Simulation summary

formula; symmetry; method; remark; mixing energy relative to CaTiO₃ and SrTiO₃ in the I4/mcm structure [meV per atom]
ordered Sr₀.₅Ca₀.₅TiO₃; I4̄2m, no. 121; DFT-r2SCAN; doubtful: the cell and its end members may not have kept one structure; 7.885